A15 Ta3Au [Pm-3n], (110) surface, ending in half a plane of Au over Ta by DFT (r2SCAN) → surface energy 2.63 J/m2
eta2-AlCu [C2/m], (010) facet, AlCu termination above AlCu by DFT (r2SCAN) → surface energy 1.40 J/m2
PbBiVO5 [C2/m], (11-1) surface, ending in Pb over O by DFT (r2SCAN) → surface energy 0.36 J/m2
CdCsTe3Tm [Cmcm], (021) facet, half a layer of Tm termination above Te by r2SCAN+rVV10 → surface energy 0.53 J/m2
Ni2P2Pr [I4/mmm], (103) facet, Ni termination above P by DFT (r2SCAN) → surface energy 0.95 J/m2
fluorite-type Al2Cu [Fm-3m], (100) facet, half a layer of Cu termination above 2 Al by DFT (r2SCAN) → surface energy 1.73 J/m2
B2BaO6Zr [R-3c], (0001) facet, half a layer of Ba termination above BO3 by DFT (r2SCAN) → surface energy 0.68 J/m2
Ba5Nb2O10 [Cmc21], (110) facet, half a layer of Ba4O2 termination above O by DFT (r2SCAN) → surface energy 0.74 J/m2
OSc6 [P-31m], (2-1-11) facet, 3 Sc termination above O by DFT (r2SCAN) → surface energy 1.22 J/m2
La5O17Ti5 [Pnnm], (010) facet, O termination above LaO by DFT (r2SCAN) → surface energy 0.73 J/m2
Ca3MnN3 [Cmcm], (010) surface, ending in Ca over 2 Ca by DFT (r2SCAN) (remark: The ionisation energy lies outside the usual range, so it may be wrong) → surface energy 0.83 J/m2
PrRuSn [Pnma], (001) surface, ending in Pr over Sn by DFT (r2SCAN) → surface energy 1.31 J/m2
Ca3O7Ti2 [I4/mmm], (001) facet, O termination above Ca by DFT (r2SCAN) → surface energy 1.05 J/m2
MgPt2Zr [Fm-3m], (100) facet, half a layer of Pt termination above MgZr by DFT (r2SCAN) → surface energy 1.85 J/m2
CoNbO6Sr2 [Fm-3m], (111) facet, half a layer of Co termination above SrO3 by r2SCAN+U → surface energy 1.79 J/m2
Cu2HfTe3 [C2/m], (20-1) surface, ending in Te over Te and Hf by DFT (r2SCAN) → surface energy 0.18 J/m2
ordered In0.5Ga1.5O3 [P-1], (011) facet, Ga termination above O by DFT (r2SCAN) → surface energy 1.01 J/m2
FeN2W [P63/mmc], (0001) facet, half a layer of Fe termination above N by DFT (r2SCAN) → surface energy 2.19 J/m2
AlB2Fe2 MAB phase, (010) facet, half a layer of Al termination above Fe by DFT (r2SCAN) → surface energy 2.42 J/m2
GaCrNbO6 [P42nm], (100) surface, ending in 3 O over GaCrNb by DFT (r2SCAN) → surface energy 0.91 J/m2
linnaeite (Co3S4), (111) facet, half a layer of Co termination above S by DFT (r2SCAN) → surface energy 1.21 J/m2
As2SSe2 [R-3m], (0001) facet, Se termination above As by r2SCAN+rVV10 → surface energy 0.17 J/m2
orthorhombic Mo2O8Zr, (010) facet, half a layer of O termination above O, Mo, 2 O, Zr, half a layer of O and O by DFT (r2SCAN) → surface energy 0.56 J/m2
rutile CrO2 [P42/mnm], (100) surface, ending in O over Cr by DFT (r2SCAN) → surface energy 1.33 J/m2
AuMg3 [P-3c1], (10-11) facet, half a layer of MgAu termination above Mg by DFT (r2SCAN) → surface energy 1.07 J/m2
CuC2NH2Br [P-1], (01-1) facet, H termination above Br by r2SCAN+rVV10 → surface energy 0.15 J/m2
AlF4Na [Cmcm], (100) facet, AlF4Na termination above AlF4Na by DFT (r2SCAN) → surface energy 0.75 J/m2
La3Si2 [P4/mbm], (110) surface, ending in half a plane of La over La by DFT (r2SCAN) → surface energy 0.95 J/m2
DyLi3Sb2 [P-3m1], (0001) facet, half a layer of Li termination above Li and Sb by DFT (r2SCAN) → surface energy 0.50 J/m2
BLaPt2 [P6222], (0001) facet, half a layer of B termination above LaPt2 by DFT (r2SCAN) → surface energy 1.33 J/m2
Mo6S8Sr [R-3], (01-12) facet, half a layer of S termination above Mo by DFT (r2SCAN) → surface energy 0.59 J/m2
Ga5Mg2 [I4/mmm], (101) facet, Ga termination above 2 Ga by DFT (r2SCAN) → surface energy 0.79 J/m2